Calculated properties

ScAl in Pm-3m, Mg migration by the vacancy mechanism, on Al's site, paired with a vacancy of Al by r²SCAN (remark: not checked against measurements) → vacancy–solute binding energy, positive for attraction -0.01 eV
RhAl in Pm-3m, Zr migration by the vacancy mechanism, on Al's site, paired with a vacancy of Al by r²SCAN (remark: not checked against measurements) → vacancy–solute binding energy, positive for attraction 0.14 eV
Ti2AlC in P63/mmc, Ge migration by the vacancy mechanism, on Al's site, paired with a vacancy of Al by optB86b-vdW on r2SCAN geometries (remark: not checked against measurements) → vacancy–solute binding energy, positive for attraction 0.13 eV
molybdenum disilicide in I4/mmm, Rh diffusion by exchange with a vacancy, on the Mo sublattice, in a pair with one Mo vacancy by PBEsol on r2SCAN geometries (remark: not checked against measurements; may not be converged with the cell's size) → vacancy–solute binding energy, positive for attraction 0.17 eV
Ti2CN in I4_1/amd, Mn diffusion by exchange with a vacancy, ordered alloy, substitutional on the Ti site, paired with a Ti vacancy by PBEsol on r2SCAN geometries (remark: not checked against measurements) → vacancy–solute binding energy, positive for attraction 0.37 eV
RuTi in Pm-3m, Mg migration by the vacancy mechanism, on Ru's site, paired with a vacancy of Ru by PBEsol on r2SCAN geometries (remark: not checked against measurements) → vacancy–solute binding energy, positive for attraction 0.07 eV
Ni2Si in Pnma, Zn migration by the vacancy mechanism, on Ni's site, paired with a vacancy of Ni, axes b < a < c by RPBE on r2SCAN geometries (remark: not checked against measurements) → vacancy–solute binding energy, positive for attraction 0.15 eV
niobium diboride in P6/mmm, Al diffusion by exchange with a vacancy, on the Nb sublattice, in a pair with one Nb vacancy by RPBE on r2SCAN geometries (remark: not checked against measurements) → vacancy–solute binding energy, positive for attraction 0.04 eV